[r²SCAN] amorphous In-Ga-Zn-O (In:Ga:Zn = 1:1:4), Zn atom (bonded to 4 O; 3.90 Å from the defect) at an O vacancy holding one H (charge +1; as H on metal; the missing O was bonded to 2 Ga and 2 Zn; nearest metals Ga at 1.8 Å, Ga at 1.9 Å, Zn at 2.5 Å, Zn at 2.7 Å and Zn at 3.3 Å) (remark: not checked against measurements; a learned potential made the glass; includes a lasting rearrangement of the glass; without the cell's charged background, about 0.2 eV higher per unit of positive charge; with the core hole its sign may differ): initial-state ΔBE(Zn 1s) vs. the Zn mean in the defect-free film = -0.12 eV, initial-state contribution to the Zn 1s binding energy shift, referenced to the same atom with no defect present = -0.18 eV
[r²SCAN] non-crystalline Ga-Zn oxide of metal composition Ga:Zn = 1:2, Zn atom (bonded to 4 O; 3.03 Å from the defect) at interstitial H (charge -1; as H on metal; nearest metals Zn at 1.6 Å, Zn at 1.7 Å, Ga at 2.7 Å, Zn at 3.0 Å and Ga at 3.5 Å) (remark: not checked against measurements; a learned potential made the glass; usually not the lowest form at this charge; includes a lasting rearrangement of the glass; without the cell's charged background, about 0.2 eV higher per unit of positive charge; with the core hole its sign may differ): initial-state ΔBE(Zn 1s) vs. the Zn mean in the defect-free film = -0.22 eV, initial-state contribution to the Zn 1s binding energy shift, referenced to the same atom with no defect present = -0.51 eV
[r²SCAN] non-crystalline In-Zn oxide of metal composition In:Zn = 1:1, Zn atom (bonded to 4 O; 2.40 Å from the defect) at interstitial H (charge +1; as a hydroxyl; nearest metals In at 2.4 Å, Zn at 2.4 Å, In at 2.7 Å, Zn at 2.7 Å and In at 2.7 Å) (remark: not checked against measurements; a learned potential made the glass; without the cell's charged background, about 0.2 eV higher per unit of positive charge; with the core hole its sign may differ): initial-state ΔBE(Zn 1s) vs. the Zn mean in the defect-free film = 0.29 eV, initial-state contribution to the Zn 1s binding energy shift, referenced to the same atom with no defect present = 0.27 eV
[r²SCAN] non-crystalline Ga-Zn oxide of metal composition Ga:Zn = 1:5, Zn atom (bonded to 4 O; to 5 O without the defect; 3.90 Å from the defect) at interstitial H (charge -1; as a hydroxyl; nearest metals Zn at 2.3 Å, Zn at 2.4 Å, Zn at 2.5 Å, Ga at 2.5 Å and Zn at 2.7 Å) (remark: not checked against measurements; a learned potential made the glass; metals trap two of the electrons, and in HSE06 such forms are almost never as stable as charge +1; includes a lasting rearrangement of the glass; without the cell's charged background, about 0.2 eV higher per unit of positive charge; with the core hole its sign may differ): initial-state ΔBE(Zn 1s) vs. the Zn mean in the defect-free film = 0.61 eV, initial-state contribution to the Zn 1s binding energy shift, referenced to the same atom with no defect present = 0.60 eV
[r²SCAN] non-crystalline In-Zn oxide of metal composition In:Zn = 1:5, Zn atom (bonded to 4 O; 3.15 Å from the defect) at interstitial H (charge +1; as a hydroxyl; nearest metals Zn at 2.4 Å, Zn at 2.4 Å, Zn at 2.5 Å, Zn at 2.8 Å and Zn at 2.8 Å) (remark: not checked against measurements; a learned potential made the glass; without the cell's charged background, about 0.2 eV higher per unit of positive charge; with the core hole its sign may differ): initial-state ΔBE(Zn 1s) vs. the Zn mean in the defect-free film = 0.04 eV, initial-state contribution to the Zn 1s binding energy shift, referenced to the same atom with no defect present = -0.01 eV
[r²SCAN] non-crystalline Ga-Zn oxide of metal composition Ga:Zn = 1:1, Zn atom (bonded to 4 O; 3.79 Å from the defect) at an O vacancy holding one H (charge +1; as H on metal; the missing O was bonded to 1 Ga and 3 Zn; nearest metals Zn at 1.7 Å, Zn at 2.0 Å, Ga at 2.1 Å, Zn at 2.9 Å and Ga at 3.4 Å) (remark: not checked against measurements; a learned potential made the glass; without the cell's charged background, about 0.2 eV higher per unit of positive charge; with the core hole its sign may differ): initial-state ΔBE(Zn 1s) vs. the Zn mean in the defect-free film = 0.49 eV, initial-state contribution to the Zn 1s binding energy shift, referenced to the same atom with no defect present = 0.15 eV
[r²SCAN] amorphous In-Ga-Zn-O (In:Ga:Zn = 2:1:1), Zn atom (bonded to 4 O; to 3 O without the defect; 2.40 Å from the defect) at interstitial H (charge -1; as a hydroxyl; nearest metals Zn at 2.4 Å, Zn at 2.4 Å, Ga at 2.8 Å, In at 2.9 Å and Ga at 3.0 Å) (remark: not checked against measurements; a learned potential made the glass; it may ionize in a larger cell; metals trap two of the electrons, and in HSE06 such forms are almost never as stable as charge +1; without the cell's charged background, about 0.2 eV higher per unit of positive charge; with the core hole its sign may differ): initial-state ΔBE(Zn 1s) vs. the Zn mean in the defect-free film = -0.33 eV, initial-state contribution to the Zn 1s binding energy shift, referenced to the same atom with no defect present = -0.79 eV
[r²SCAN] amorphous In-Zn oxide (In:Zn = 1:2), Zn atom (bonded to 4 O; 2.88 Å from the defect) at an O vacancy (charge +2; the missing O was bonded to 2 In and 2 Zn; nearest metals Zn at 1.7 Å, In at 2.2 Å, In at 2.3 Å, Zn at 2.9 Å and Zn at 3.2 Å) (remark: not checked against measurements; a learned potential made the glass; without the cell's charged background, about 0.2 eV higher per unit of positive charge; with the core hole its sign may differ): initial-state ΔBE(Zn 1s) vs. the Zn mean in the defect-free film = 0.36 eV, initial-state contribution to the Zn 1s binding energy shift, referenced to the same atom with no defect present = 0.06 eV
[r²SCAN] amorphous In-Ga-Zn-O (In:Ga:Zn = 2:1:3), Zn atom (bonded to 4 O; 3.56 Å from the defect) at an O vacancy holding one H (charge -1; as H on metal; the missing O was bonded to 2 In and 2 Zn; nearest metals In at 1.4 Å, In at 2.3 Å, Zn at 2.4 Å, Zn at 3.1 Å and Zn at 3.1 Å) (remark: not checked against measurements; a learned potential made the glass; it may ionize in a larger cell; metals trap two of the electrons, and in HSE06 such forms are almost never as stable as charge +1; without the cell's charged background, about 0.2 eV higher per unit of positive charge; with the core hole its sign may differ): initial-state ΔBE(Zn 1s) vs. the Zn mean in the defect-free film = -0.23 eV, initial-state contribution to the Zn 1s binding energy shift, referenced to the same atom with no defect present = -0.22 eV
[r²SCAN] amorphous In-Ga-Zn-O (In:Ga:Zn = 2:3:1), Zn atom (bonded to 4 O; 3.38 Å from the defect) at an O vacancy holding one H (charge -1; as H on metal; the missing O was bonded to 2 In and 2 Ga; nearest metals In at 1.6 Å, In at 2.1 Å, Ga at 2.2 Å, Ga at 2.3 Å and Zn at 3.4 Å) (remark: not checked against measurements; a learned potential made the glass; metals trap two of the electrons, and in HSE06 such forms are almost never as stable as charge +1; without the cell's charged background, about 0.2 eV higher per unit of positive charge; with the core hole its sign may differ): initial-state ΔBE(Zn 1s) vs. the Zn mean in the defect-free film = 0.03 eV, initial-state contribution to the Zn 1s binding energy shift, referenced to the same atom with no defect present = 0.16 eV
[r²SCAN] a-InGaZnO4 model prepared by cooling at 270 K/ps, Zn atom (neighbours O at 1.91, 1.99 and 2.03 Å; H at 1.70 Å; nearest metal Zn at 2.87 Å; 1.7 Å from the defect) at an O vacancy holding one H (charge -1; as H on metal; the missing O was bonded to 1 In, 1 Ga and 2 Zn; nearest metals Ga at 1.7 Å, Zn at 1.9 Å, In at 2.1 Å, Zn at 2.2 Å and Zn at 3.4 Å) (remark: not checked against measurements; a learned potential made the glass; metals trap two of the electrons, and in HSE06 such forms are almost never as stable as charge +1; without the cell's charged background, about 0.2 eV higher per unit of positive charge; with the core hole its sign may differ): initial-state ΔBE(Zn 1s) vs. the Zn mean in the defect-free film = 0.66 eV, initial-state contribution to the Zn 1s binding energy shift, referenced to the same atom with no defect present = 0.32 eV
[r²SCAN] non-crystalline Ga-Zn oxide of metal composition Ga:Zn = 2:1, Zn atom (bonded to 5 O; 3.81 Å from the defect) at interstitial H (charge +1; as a hydroxyl; nearest metals Ga at 2.4 Å, Zn at 2.5 Å, Ga at 2.5 Å, Ga at 2.6 Å and Zn at 3.3 Å) (remark: not checked against measurements; a learned potential made the glass; without the cell's charged background, about 0.2 eV higher per unit of positive charge; with the core hole its sign may differ): initial-state ΔBE(Zn 1s) vs. the Zn mean in the defect-free film = 0.07 eV, initial-state contribution to the Zn 1s binding energy shift, referenced to the same atom with no defect present = 0.04 eV